First-principles data

HSE run on RuNi3Cu2 in P3m1, (11-20) surface, 5.1 Å film (remark: doubtful: it includes the strain energy of another functional's geometry) finished: surface formation energy = 1.77 J/m²
GGA-PBEsol run on Hf2Mn3Ga in P63/mmc, (10-10) surface, 8.5 Å film finished: surface formation energy = 2.77 J/m²
sX-LDA run on HgSe in Pmn21, (110) surface, 7.8 Å film (remark: doubtful: it includes the strain energy of another functional's geometry) finished: surface formation energy = 0.10 J/m²
r²SCAN run on MoTi4C4(001) surface in I4/m, 4.3 Å film finished: surface formation energy = 1.81 J/m²